DFT results

Compound, Symmetry, Method, Result
SrGa2Ge2, P-3m1, r2SCAN, density 5.33 g/cm³; energy above competing phases 36 meV/atom; cohesive energy 3.44 eV/atom; states at Fermi level 0.14 per eV per atom
monoclinic Mg₃OsH₈, "C2, monoclinic", r2SCAN, energy above competing phases 50 meV/atom
orthorhombic Pb₂OSe, "Pmmn, orthorhombic", HSE06, calculated band gap 1.5 eV
monoclinic Pr₂Ni₅B₄, "C2/m, monoclinic", r2SCAN, volume 12 Å³/atom